Simulation summary

When the (N(C) + Be(Si)) complex in 4H-silicon carbide (4H polytype, charge 0, spin 1/2, on the hexagonal site of C and the hexagonal site of Si, about Cs symmetry, nucleus: Be with 2 C at 1.81 to 1.82 Å and 1 N at 1.89 Å, part of the defect, 2.22 Å from the atom with the most spin) is calculated with r²SCAN on HSE06 geometries, the ⁹Be isotropic hyperfine interaction constant a is 4.54 MHz, the ⁹Be dipolar HFC constant A_dip (A∥ = A_iso + 2A_dip) is -1.50 MHz and the site spin magnetisation (Voronoi-cell integration) is 0.056 electrons.